DFT results

LAK on r2SCAN geometries gives an O atom (bonded to 2 In and 1 Ga at 1.83 to 2.25 Å) in amorphous InGaZnO4 with a low mass density of 4.75 g cm⁻³ (defect-free, melt-quenched sample 5) (remark: such values missed their lab check; a learned potential made the glass) a ¹⁷O quadrupole coupling C_Q (eQV_zz/h) of -3.53 MHz.